Computed values

DFT-LDA run on WMo6CrN8 in Pm, No. 6, +1% biaxial strain in the (001) plane finished: calculated band-gap energy = 0.00 eV